monoclinic ZrO2 in P21/c, #14, Mg substituting for Zr neighboring Cl substituting for O, ground-state configuration in each charge state; hybrid DFT (HSE06) (remark: the supercell may bias an open shell's anisotropy; unreliable, as a carrier is only weakly bound; it may have changed its form; not checked against measurements); E_form(ε_biax = -2%) − E_form(ε_biax = 0), (001) plane, q = -2, EF = EV: 460 meV